Within DFT-PBEsol, the V-Mo-W-Ni compound V8Mo3WNi4 in I4/mmm (remark: doubtful: the cell and its end members may not have kept one structure) is found to have an energy of mixing from V2MoNi and V2WNi in the P4/mmm structure of 0.134 meV/atom.